{"compound": "MgFeSiO4", "space_group": "Pnma", "method": "r²SCAN+U", "electron mass (along c) [m_e]": 6.4, "electron mass (along a) [m_e]": 17, "electron mass (along b) [m_e]": 28}
{"compound": "intermetallic Zr₂MnIr₃", "space_group": "R3̄m", "method": "r²SCAN + spin-orbit coupling", "magnetic anisotropy constant [MJ/m³]": 4.56, "magnetic anisotropy energy [meV per magnetic atom]": 2.8}
{"compound": "intermetallic La₃YMg₄", "space_group": "P4/mmm", "method": "r2SCAN", "shear modulus [GPa]": 22.0, "Young's modulus [GPa]": 55.0, "Poisson ratio": 0.25, "density [g/cm³]": 4.10, "hydrostatic bulk modulus [GPa]": 36.2, "universal anisotropy index": 2.8}
{"compound": "LiCaAcSe3", "space_group": "P21/m", "method": "r²SCAN+rVV10", "calculated least direct gap [eV]": 1.94, "calculated band gap with spin-orbit coupling [eV]": 1.84}
{"compound": "cristobalite-He II (HeSiO₂)", "method": "HSE06", "calculated least direct gap [eV]": 8.81, "calculated band gap with spin-orbit coupling [eV]": 8.80}
{"compound": "intermetallic NbNi₄Zn₃", "space_group": "R3̄m", "method": "r2SCAN", "absorption of a small sphere in water (400 to 700 nm) [μm²/μm³]": 12, "absorption of a small sphere in water (700 to 1350 nm) [μm²/μm³]": 5.0}
{"compound": "magnesium hafnium niobium nitride (MgHf₂Nb₃N₆)", "space_group": "C2/m", "method": "r2SCAN", "mean Bader charge (Mg) [e]": 1.72, "mean Bader charge (Hf) [e]": 2.23, "mean Bader charge (Nb) [e]": 1.76, "mean Bader charge (N) [e]": -1.91}
{"compound": "samarium silver sulfide (SmAgS₂)", "space_group": "P4₃2₁2", "method": "r2SCAN", "energy of formation [eV/atom]": -1.54}
{"compound": "C24H30Fe4O14", "space_group": "P-1", "method": "r²SCAN+rVV10", "energy of formation [eV/atom]": -0.56}
{"compound": "V4O9", "space_group": "Cmmm", "method": "r²SCAN+U", "other spins edge below the valence band top [eV]": 1.18, "other spins edge above the conduction band bottom [eV]": 0.62}
{"compound": "Hg₃NpSe₂Cl₆", "space_group": "C2/m", "method": "r²SCAN+rVV10 shifted to the HSE06 gap", "onset of direct absorption at 1 per μm [eV]": 3.18, "calculated onset above band gap [eV]": 0.43, "onset of direct absorption at 10 per μm [eV]": 3.96, "direct absorption at 589 nm [per μm]": 0.00, "efficiency of an ideal solar cell 0.5 μm thick by direct absorption [%]": 1.8}
{"compound": "intermetallic NiPdGaAl", "space_group": "P4mm", "method": "r2SCAN", "interband ε2 (3 eV)": 11, "interband ε2 (5 eV)": 9.3}
{"compound": "intermetallic HfTiRu₂", "space_group": "P4/mmm", "method": "r2SCAN", "remark": "metallic, and in good metals electrons carry most of the heat", "electronic thermal conductivity by Wiedemann Franz at 300 K [W/(m K)]": 120, "bulk over shear modulus": 1.99, "longitudinal sound speed [km/s]": 5.65, "transverse sound speed [km/s]": 3.10, "mean sound speed [km/s]": 3.46, "Debye temperature [K]": 411, "minimum lattice thermal conductivity [W/(m K)]": 1.1}
{"compound": "Co2OF3", "space_group": "Cmcm", "method": "r²SCAN+U", "energy of formation [eV/atom]": -1.97}
{"compound": "intermetallic TiZnSn", "space_group": "Amm2", "method": "r2SCAN", "bulk modulus [GPa]": 102}
{"compound": "Cs4RbI5", "space_group": "Immm", "method": "r2SCAN", "r2SCAN gap without the coupling [eV]": 4.54}
{"compound": "C11H8AgN3O3S", "space_group": "P-1", "method": "r²SCAN+rVV10", "electrons per atom (filled shells, Ag 4d)": 9.8, "band centre from the valence band top (filled shells, Ag 4d) [eV]": -1.63, "electrons per atom (filled shells, C 2p)": 2.7, "band centre from the valence band top (filled shells, C 2p) [eV]": -5.24, "electrons per atom (filled shells, O 2p)": 4.7, "band centre from the valence band top (filled shells, O 2p) [eV]": -3.45}
{"compound": "WMoB", "space_group": "Fmmm", "method": "r2SCAN", "states at the Fermi level [per eV per atom]": 0.61}
{"compound": "CeB2O4F", "space_group": "Pbca", "method": "r²SCAN+U", "electrons per atom (filled shells, Ce 5d)": 1.0, "band centre from the valence band top (filled shells, Ce 5d) [eV]": -5.64, "electrons per atom (filled shells, Ce 4f)": 1.2, "band centre from the valence band top (filled shells, Ce 4f) [eV]": -0.27, "electrons per atom (filled shells, B 2p)": 1.1, "band centre from the valence band top (filled shells, B 2p) [eV]": -7.58}
{"compound": "terbium actinium sulfide (Tb₃AcS₆)", "space_group": "P2₁/m", "method": "r²SCAN+rVV10 shifted to the HSE06 gap", "remark": "4f levels left out", "calculated onset above band gap [eV]": 0.79, "onset of direct absorption at 10 per μm [eV]": 3.80, "direct absorption at 589 nm [per μm]": 0.011, "efficiency of an ideal solar cell 0.5 μm thick by direct absorption [%]": 7.1}
{"compound": "yttrium magnesium platinum silicide (Y₃Mg₃PtSi₂)", "space_group": "P6̄2m", "method": "r2SCAN", "absorption of a small sphere in water (400 to 700 nm) [μm²/μm³]": 15, "absorption of a small sphere in water (700 to 1350 nm) [μm²/μm³]": 5.4}
{"compound": "molybdenum arsenide (Mo₂As₃)", "space_group": "C2/m", "method": "r2SCAN", "shear modulus [GPa]": 75.9, "Young's modulus [GPa]": 189, "Poisson ratio": 0.25, "density [g/cm³]": 7.93, "hydrostatic bulk modulus [GPa]": 122, "universal anisotropy index": 1.5}
{"compound": "mercury iron bromide (HgFe₂Br₈)", "space_group": "C2/m", "method": "r²SCAN+U+rVV10", "calculated least direct gap [eV]": 1.87, "calculated band gap with spin-orbit coupling [eV]": 1.71}
{"compound": "intermetallic VPd₄Pt₄", "space_group": "I4/mmm", "method": "r2SCAN", "permittivity at 633 nm (ε1)": -25, "permittivity at 633 nm (ε2)": 31}